DFT results

With GGA-PBE, we obtain for a (001)-oriented surface of hafnium titanium nitride HfTi₂N₃ (space group Immm) (9.3 Å film) a work function of 3.27 eV.
Calculations on Cs₂PtCl₃Br₃ (space group R3m) with HSE06@PBE yield a computed energy band gap of 2.87 eV.
With revPBE+D3(BJ), we obtain for a (010)-oriented surface of GaAl₂PAs₂ (space group Imm2) (6.0 Å film) a surface formation energy of 1.21 J m⁻².
Calculations on Fe₂AsI (space group P-6m2) with GGA-PBEsol yield a magnetic moment per atom of 1.07 μB/atom.
With GFN1-xTB (tight binding), we obtain for GeC₇ (space group P-43m) a volume of 7.1 Å³/atom.
Calculations on a (11-20)-oriented surface of cadmium mercury telluride CdHgTe₂ (space group P3m1) (9.2 Å film) with GGA-PBE yield an electron affinity of 3.86 eV.
With LDA, we obtain for Hf₂TiSiO₈ (space group I-4m2) a density of 6.993 g/cm^3, an average nearest-neighbor distance of 1.769 Å, a unit cell dimension a of 6.605 Å, a length of lattice vector c of 6.107 Å, an average distance between Si and its 4 nearest neighbours of 1.634 Å and an average distance between Ti and its 4 nearest neighbours of 1.775 Å.
With r²SCAN, we obtain for LaNi2Si (space group R-3m) a formation enthalpy of -0.67 eV per atom.
Calculations on the gallium aluminum arsenide Ga₄AlAs₅ (space group Cm) with HSE06@PBE yield a computed E_g (direct) of 1.412 eV. Experiment gives Al0.2Ga0.8As (alloy, F-43m) a band gap of 1.7 eV (film, host layers of quantum well solar cell).
With LDA, we obtain for substitutional chlorine on the oxygen site (ClO) (next to 2 Ti) in orthorhombic perovskite barium titanate (16.7% Cl) a computed largest energy gap near the Fermi level of 1.567 eV and a computed E_LUMO − E_HOMO of 0.000 eV. Measurements on undoped BaTiO3 (phase not stated) find a band gap of 3.41 eV (polycrystal, thermal gap extrapolated to 0 K from high-temperature redox enthalpies, high-temperature equilibrium conductivity).
With GGA-PBEsol, we obtain for a (010)-oriented surface of orthorhombic indium monosulfide (5.3 Å film) a surface formation energy of 0.62 J m⁻².
Calculations on a (11-20)-oriented surface of molybdenum chromium nitride Mo₃CrN₄ (space group P-6m2) (5.6 Å film) with r²SCAN (remark: doubtful: it includes the strain energy of another functional's geometry) yield a surface formation energy of 2.37 J m⁻².